{"formula": "trigonal C2SiTi", "sg": "P3m1", "case": "uniaxial strain ∥ [11-20]: +1.5%", "xc": "DFT-r2SCAN", "total energy per atom referenced to zero strain [meV per atom]": 2.111, "tension-positive uniaxial stress [GPa]": 3.955}